According to GGA-PBEsol, LaNi$_{2}$SnSi in I4mm, tetragonal has a formation energy of -0.68 eV/atom.

At the GGA-PBE level, CrTiMoN$_{3}$ in P3m1, trigonal shows a formation energy of -0.78 eV/atom.

According to DFT-LDA, Cs$_{2}$Ge$_{2}$Cl$_{5}$Br in Cmmm, orthorhombic (remark: doubtful: it includes the strain energy of another functional's geometry) has a formation energy of -1.67 eV/atom.

At the GGA-PBEsol level, CdZnSe$_{2}$ in P3m1, trigonal shows a formation energy of -0.59 eV/atom.